clean Mo(110), surface Mo atom (bonded to 10 Mo, and to F of the adsorbate; level with the adsorbate-free surface's top heavy atom; one of 6 alike) beside reacted XeF2 (split into Xe (on Mo) and 2 × F (on Mo)), adsorbate coverage of 0.89 per nm² by RPBE ΔSCF on r2SCAN+rVV10 geometries (remark: its lab check passed, but had no case like this; other products may be lower) → Mo 3d5/2 core-electron binding energy (CEBE) from E_F on a scale anchored to one measured line 227.77 eV, E_B(Mo 3d5/2) − E_B(substrate Mo 3d5/2) -0.12 eV
clean anatase TiO2(101), Mo atom (in F5Mo; bonded to 5 F, and to O of the surface) of reacted MoF6 (split into F5Mo (on O and Ti) and F (on Ti)), adsorbate coverage of 0.86 per nm² by HSE06 ΔSCF on r2SCAN+rVV10 geometries (remark: its lab check passed, but had no case like this; its calibration, in a metal, may not carry over; other products may be lower; less sure, as electrons probably drifted into a level that the hole pulls down; functionals disagree widely; less sure for a transition metal in a compound) → E_B(Mo 3d5/2) (adsorbate-free surface E_vac = 0, calibrated to one experimental line) 241.23 eV
α-quartz SiO2(0001) with 9.7 geminal silanols per nm², Mo atom (bonded to O and 4 Cl, and to O of the surface) of intact adsorbed MoOCl4, coverage 0.70 per nm² by PBEsol ΔSCF on r2SCAN+rVV10 geometries (remark: its lab check passed, but had no case like this; its calibration, in a metal, may not carry over; less sure, as electrons probably drifted into a level that the hole pulls down; functionals disagree widely; less sure for a transition metal in a compound) → E_B(Mo 3d5/2) (adsorbate-free surface E_vac = 0, calibrated to one experimental line) 238.64 eV
clean W(110), Mo atom (bonded to 2 O and 2 Cl, and to 2 W of the surface) of intact adsorbed MoO2Cl2, adsorbate coverage of 0.88 per nm² by RPBE ΔSCF on r2SCAN+rVV10 geometries (remark: its lab check passed, but had no case like this; partly dissociated, with a bond stretched by over 18%; its calibration, in a metal, may not carry over; at best metastable, as a reacted form is lower; less sure for a transition metal in a compound) → Mo 3d5/2 core-electron binding energy (CEBE) from E_F on a scale anchored to one measured line 228.11 eV
hydroxylated monoclinic HfO2(-111) surface (2.3 terminal OH/nm², 2.3 bridging OH/nm²), Mo atom (in HMoO3; bonded to 3 O, and to 2 O of the surface) of the adsorbed product of the step O-MoO2Cl* + H2O → O-MoO2(OH)* + HCl (earlier: MoO2Cl2 binds at O-H and loses Cl as HCl), adsorbate coverage of 0.76 per nm² by HSE06 ΔSCF on r2SCAN+rVV10 geometries (remark: its lab check passed, but had no case like this; its calibration, in a metal, may not carry over; the product may have lower forms; less sure, as electrons probably drifted into a level that the hole pulls down; functionals disagree widely; less sure for a transition metal in a compound) → E_B(Mo 3d5/2) (adsorbate-free surface E_vac = 0, calibrated to one experimental line) 238.80 eV
Si(110) with a full monolayer of H, one bound to each top Si atom, Mo atom (in ClMoO2; bonded to 2 O and Cl, and to Si of the surface) of the adsorbed product of the step Si-H* + MoO2Cl2 → Si-MoO2Cl* + HCl, adsorbate coverage of 0.80 per nm² by HSE06 ΔSCF on r2SCAN+rVV10 geometries (remark: its lab check passed, but had no case like this; its calibration, in a metal, may not carry over; the product may have lower forms; less sure, as electrons probably drifted into a level that the hole pulls down; less sure for a transition metal in a compound) → E_B(Mo 3d5/2) (adsorbate-free surface E_vac = 0, calibrated to one experimental line) 236.07 eV
NH2- and NH-covered beta-phase Si3N4(0001) (6.0 and 6.0 per nm², respectively), Mo atom (in F4H3MoN2; bonded to 4 F and N, and to N of the surface) of the adsorbed product of the step N-MoF5* + N2H4 → N-MoF4(NHNH2)* + HF (earlier: MoF6 binds at N-H and loses F as HF), adsorbate coverage of 0.67 per nm² by r2SCAN ΔSCF on r2SCAN+rVV10 geometries (remark: its lab check passed, but had no case like this; its calibration, in a metal, may not carry over; the product may have lower forms; less sure, as electrons probably drifted into a level that the hole pulls down; functionals disagree widely; less sure for a transition metal in a compound) → E_B(Mo 3d5/2) (adsorbate-free surface E_vac = 0, calibrated to one experimental line) 235.22 eV
pristine AlN(10-10), Mo atom (in ClMoO2; bonded to 2 O and Cl, and to 2 N of the surface) of reacted MoO2Cl2 (split into ClMoO2 (on Al and N) and Cl (on Al)), adsorbate coverage of 1.08 per nm² by PBEsol ΔSCF on r2SCAN+rVV10 geometries (remark: its lab check passed, but had no case like this; its calibration, in a metal, may not carry over; other products may be lower; less sure, as electrons probably drifted into a level that the hole pulls down; functionals disagree widely; less sure for a transition metal in a compound) → E_B(Mo 3d5/2) (adsorbate-free surface E_vac = 0, calibrated to one experimental line) 235.91 eV
(2×2)-O/Ru(0001) (0.25 ML, hcp hollow), Mo atom (bonded to 4 N, and to O and Ru of the surface) of intact adsorbed Mo(NMe2)4, adsorbate coverage of 0.99 per nm² by RPBE ΔSCF on r2SCAN+rVV10 geometries (remark: its lab check passed, but had no case like this; partly dissociated, with a bond stretched by over 18%; its calibration, in a metal, may not carry over; less sure for a transition metal in a compound) → Mo 3d5/2 core-electron binding energy (CEBE) from E_F on a scale anchored to one measured line 228.88 eV
gaseous dichlorodioxomolybdenum (MoO2Cl2), Mo atom (bonded to 2 O and 2 Cl), isolated molecule by HSE06 ΔSCF on r2SCAN+rVV10 geometries (remark: its lab check passed, but lacked some of these elements; its calibration, in a metal, may not carry over; functionals disagree widely; less sure for a transition metal in a compound) → molybdenum 3d5/2 ionisation energy referred to the vacuum level and calibrated against one measured line 240.27 eV
TaN(100) (cubic, clean, distorted), Mo atom (bonded to 6 F, and to N of the surface) of intact adsorbed MoF6, adsorbate coverage of 0.65 per nm² by RPBE ΔSCF on r2SCAN+rVV10 geometries (remark: its lab check passed, but had no case like this; the thin slab distorts; the surface is metastable, as it has a lower form; the slab is probably too thin, so it may be 0.4 eV off; its calibration, in a metal, may not carry over; at best metastable, as a reacted form is lower; less sure for a transition metal in a compound) → Mo 3d5/2 core-electron binding energy (CEBE) from E_F on a scale anchored to one measured line 229.95 eV
clean Rh(111), Mo atom (in Cl4Mo; bonded to 4 Cl, and to 3 Rh of the surface) of the adsorbed product of the step MoCl5 → MoCl4* + Cl*, adsorbate coverage of 1.01 per nm² by r2SCAN ΔSCF on r2SCAN+rVV10 geometries (remark: its lab check passed, but had no case like this; its calibration, in a metal, may not carry over; the product may have lower forms; about the mean of a spin-split line; may include a change of magnetic state; less sure for a transition metal in a compound) → Mo 3d5/2 core-electron binding energy (CEBE) from E_F on a scale anchored to one measured line 228.42 eV
Ir(111) with one fcc-bound O atom per four top-layer Ir atoms (2×2 periodicity), Mo atom (in C5MoO5; bonded to 3 C and 2 O, and to 3 Ir of the surface) of reacted Mo(CO)6 (split into C5MoO5 (on Ir and O) and CO (on Ir)), adsorbate coverage of 0.98 per nm² by r2SCAN ΔSCF on r2SCAN+rVV10 geometries (remark: its lab check passed, but had no case like this; its calibration, in a metal, may not carry over; other products may be lower; less sure for a transition metal in a compound) → Mo 3d5/2 core-electron binding energy (CEBE) from E_F on a scale anchored to one measured line 228.26 eV
monoclinic HfO2(010) between Mo(110) electrodes with 5.6 more O per nm², Mo atom (bonded to 10 Mo at 2.57 to 3.19 Å and 1 Hf at 3.52 Å; in the electrode's outer plane) in a stack by LAK ΔSCF on r2SCAN geometries (remark: atoms' shifts narrowly missed their lab check; one small model of the interface) → BE(Mo 3d5/2) from the Fermi level after calibration against a single measured line 227.82 eV, XPS binding-energy shift of Mo 3d referenced to the average line in the electrode's interior -0.37 eV
Mo(110)/a-Al2O3/Mo(110), Mo atom (bonded to 14 Mo at 2.71 to 3.17 Å; 4.4 Å into the electrode from the electrode's outer plane) in a stack by PBEsol ΔSCF on r2SCAN geometries (remark: atoms' shifts narrowly missed their lab check; one small model of the interface; the stack has a lower, rebuilt form) → BE(Mo 3d5/2) from the Fermi level after calibration against a single measured line 228.14 eV, XPS binding-energy shift of Mo 3d referenced to the average line in the electrode's interior 0.01 eV, Mo 3d core-level shift in the initial-state approximation, referenced to the mean line inside the electrode 0.01 eV, final-state component of the Mo 3d CLS (vs. mean line in the electrode interior) 0.00 eV
clean Co(0001), Mo atom (in Cl2MoO; bonded to O and 2 Cl, and to 2 Co of the surface) of the adsorbed product of the step MoO2Cl2 → MoOCl2* + O*, adsorbate coverage of 1.19 per nm² by PBEsol ΔSCF on r2SCAN+rVV10 geometries (remark: its lab check passed, but had no case like this; its calibration, in a metal, may not carry over; the product may have lower forms; about the mean of a spin-split line; less sure for a transition metal in a compound) → Mo 3d5/2 core-electron binding energy (CEBE) from E_F on a scale anchored to one measured line 228.88 eV